Calculated properties

r2SCAN+rVV10 gives a B atom (in BCl2; bonded to 2 Cl, and to 3 Cu of the surface) of the adsorbed product of the step BCl3 → BCl2* + Cl* on bare Cu(111) (coverage 1.14 per nm²) (remark: the product may have lower forms) a length of the shortest boron–chlorine bond of 1.80 Å, a maximum B–Cl bond length of 1.82 Å, a smallest r(B–Cu) to a substrate atom of 2.12 Å, a d_max(B–Cu) to the surface of 2.29 Å and a z coordinate relative to the highest non-hydrogen atom of the slab without adsorbate of 1.7 Å.